Simulation summary

GGA-PBEsol run on HfZrTiN₃ (P3m1, no. 156), +3% biaxial strain in the (0001) plane, other dimensions held finished: average nearest-neighbour interatomic distance = 2.234 Å, distance from titanium to the closest atom in its first coordination shell = 2.189 Å, distance from titanium to the furthest atom in its first coordination sphere = 2.247 Å